At the r2SCAN level, monoclinic NbPtSeSn2Te7 [Pm] (-2.25% uniaxial strain along [001], other dimensions held) shows a density of states within about 0.4 eV of the Fermi level of 0.493 states/eV per atom.

At the r2SCAN level, Cu4S [P-421c] (remark: doubtful) shows a density of states within about 0.4 eV of the Fermi level of 0.190 states/eV per atom.